DFT results

Formula, Space group, Case, lab value, Method, Remark, Result
CoMg4Zn4, P-6, -, -, r2SCAN, doubtful: the cell and its end members may not have kept one structure, ΔE_mix vs. P-62m CoZn8 and P-62m CoMg8 -7.350 meV atom⁻¹
Mg2SeTe, "P4/mmm, tetragonal", -, -, HSEsol, -, electron effective mass m* 0.24 m_0
MgV2HfO6, "R3, rhombohedral", -, -, HSEsol, -, computed gap between the highest occupied and lowest unoccupied levels 2.132 eV; largest on-site spin moment 1.662 μ_B
CdAs2, P41212, -, "CdAs2 (I4122): band gap 1.0 eV (approximate value, crystalline)", PBEsol, -, computed largest gap near EF 0.711 eV; computed gap between the highest occupied and lowest unoccupied levels 0.711 eV
HgZnSe2, "P-4m2, tetragonal", "As-for-Se substitution, 1 in every 16 substituted", -, r2SCAN, -, lattice parameter a 4.146 angstrom; lattice parameter c 6.011 angstrom; average nearest-neighbor distance at the 4-coordinate dopant site 2.473 angstrom; ΔV_atom/V_atom -0.306 %
α-cristobalite BeF2, -, "(0 0 1) slab, 5.0 Å thick film", -, GW (G₀W₀@r2SCAN), doubtful, computed energy gap 12.83 eV
Ca6AuAg, "I4/mmm, tetragonal", "neutral H in an interstitial position, 32-atom cell, μi = μi(pure element)", -, LDA, doubtful: it includes the strain energy of another functional's geometry, ΔEf -1.02 eV
CuGaOS, "P21/c, monoclinic", "(0 0 1) slab, 14.7 Å thick film", -, LDA, doubtful: it includes the strain energy of another functional's geometry, E_surf 0.81 J m⁻²
MgZr3C2, "P63/mmc, hexagonal", "N-for-C substitution, 1 in every 12 substituted", -, r2SCAN+D3(BJ), -, substitutional energy -2.00 eV
Ti5Cu3Al2, "P3m1, trigonal", "neutral Ti vacancy (site 2 of 5), periodic cell with 40 atoms", -, HSE06, -, DOS within ~0.4 eV of EF 0.511 states/eV per atom
CoCl3, R-3, -, -, HSE06, doubtful, electron effective mass m* 2.63 m_0
Y2Co2Ga, "Cmmm, orthorhombic", "(1 0 0) slab, 3.7 Å thick film", -, PBEsol+DMFT, -, maximum long-time d-shell magnetic moment in the paramagnetic phase 0.314 μ_B; highest instantaneous on-site magnetic moment of the d electrons 1.442 μ_B; QP mass enhancement 1.365
gamma-TiAl, P4/mmm, -, -, HSE12+SOC, -, DOS within ~0.4 eV of EF 0.530 states/eV per atom
RuCoNi2, "P-6m2, hexagonal", "(11-20) slab, 5.1 Å thick film", -, WC, -, E_vac − EF 4.25 eV
Ga2AlNP2, "I-4m2, tetragonal", "(1 0 0) slab, 5.5 Å thick film", -, HSE06, -, valence band maximum below the vacuum level 5.53 eV
TiNbCo2Al10, I4/mmm, -, -, PET-OMat-S (machine-learned potential), -, average volume per atom 15.5 A^3/atom
L12 TaRh3, -, "In-for-Ta substitution, 1 in every 8 substituted", -, r2SCAN, doubtful, substitutional energy 1.54 eV
Mg2CrCo3S8, R-3m, "neutral Cr-on-Co antisite, 28-atom cell, from the pure elements", -, HSE06, not the ground state; doubtful: it includes the strain energy of another functional's geometry, ΔEf -1.37 eV
HfTaCN, "R-3m, rhombohedral", -, -, vdW-DF2, doubtful: it includes the strain energy of another functional's geometry, formation energy -1.01 eV atom⁻¹
Nb8Sn, "I4/mmm, tetragonal", "(1 0 0) slab, 9.8 Å thick film", -, r2SCAN, -, mean NN distance 2.735 angstrom; film thickness (nucleus to nucleus) 8.179 angstrom; minimum distance between any two atoms 2.638 angstrom
In2Se, "P63/mmc, hexagonal", "Cd-for-In substitution, 1 in every 16 substituted", -, optB88-vdW, -, DOS within ~0.4 eV of EF 0.192 states/eV per atom
Au2Sn3, R-3c, -, -, PBEsol, -, K0 74 GPa
Ba2TbSbO6, Fm-3m, "(110) surface, 8.9 Å film", -, HSEsol, -, magnetic moment 0.60 μB per atom
BaCu3O4, Cmmm, "Gd substituting for Ba, 1 in 4", -, r2SCAN, -, DOS within ~0.4 eV of EF 0.167 states/eV per atom; spin polarization near the Fermi level -14.39 %; largest on-site spin moment 6.973 μ_B
Zr3N2, "R3m, rhombohedral", -, -, HISS, -, DOS within ~0.2 eV of EF 0.471 states/eV per atom
RbKCaH4, I4mm, "(100) surface, 6.6 Å film", -, PBEsol, -, computed lowest direct band-gap energy E_dir 2.938 eV
PbSnSSe, Pm, "neutral S vacancy (next to 1 Pb and 2 Sn), 32-atom cell, from the pure elements", -, SOGGA11, doubtful: it includes the strain energy of another functional's geometry, ΔEf 1.84 eV
In6GaAs7, R3m, "Ge substituting for As (site 4 of 7), 14.3% Ge", -, r2SCAN, "doubtful: the k-mesh, or the interpolation on it, may be too coarse", average nearest-neighbor distance at the 4-coordinate dopant site 2.576 angstrom
Sr2Pt2InSn3, "Cm, monoclinic", "(0 1 0) slab, 4.4 Å thick film", -, r2SCAN, -, mean NN distance 2.813 angstrom; film thickness (nucleus to nucleus) 2.695 angstrom; minimum distance between any two atoms 2.698 angstrom
NiRu7, P-6m2, -, -, r2SCAN, -, computed energy gap 0.00 eV
Hf3TiBi2P2, "P3m1, trigonal", -, -, PBEsol, -, C33 193.1 GPa; C44 109.0 GPa; Poisson's ratio (Voigt–Reuss–Hill average) 0.263
SrCuGa2Al, "I-4m2, tetragonal", -, -, MACE-MPA-0 (machine-learned potential), -, Voigt–Reuss–Hill shear modulus 30.88 GPa; modulus of elasticity (Hill average) 78.12 GPa; C11 99.98 GPa; C12 20.92 GPa; C13 42.44 GPa; C33 87.61 GPa